| crystal | symmetry | case | method | remark | result |
|---|---|---|---|---|---|
| NiAl | Pm-3m | Mn on Ni's site | r²SCAN | not checked against measurements; it's magnetic in only some functionals | formation energy above that of the most favorable Mn site, at the Ni-rich extreme where the formation energy of a native defect falls to zero 1.62 eV; formation energy above that of the most favorable Mn site, at the Al-rich extreme where the formation energy of a native defect falls to zero 0.00 eV; formation energy relative to the most stable Mn site, at the midpoint of the chemical potential range 0.60 eV |
| AlRu | #221 | Mn substitutional on Ru (MnRu) | RPBE | not checked against measurements | formation energy above that of the most favorable Mn site, at the Ru-rich extreme where the formation energy of a native defect falls to zero 1.33 eV; formation energy above that of the most favorable Mn site, at the Al-rich extreme where the formation energy of a native defect falls to zero 0.00 eV; formation energy relative to the most stable Mn site, at the midpoint of the chemical potential range 0.29 eV |
| CuAl2 | I4/mcm | Mn on Al's site | GGA-PBEsol | not checked against measurements | formation energy above that of the most favorable Mn site, at the Cu-rich extreme where the formation energy of a native defect falls to zero 0.00 eV; formation energy above that of the most favorable Mn site, at the Al-rich extreme where the formation energy of a native defect falls to zero 1.18 eV; formation energy relative to the most stable Mn site, at the midpoint of the chemical potential range 0.52 eV |